{"formula": "In4S3Sn", "sg": "I4/mmm, tetragonal", "xc": "r²SCAN", "density of states within about 0.2 eV of the Fermi level [states/eV per atom]": 0.251}
{"formula": "PtAu5", "sg": "Cmmm", "case": "-3.6% biaxial strain in the (100) plane", "xc": "AM05", "density of states within about 0.2 eV of the Fermi level [states/eV per atom]": 0.275}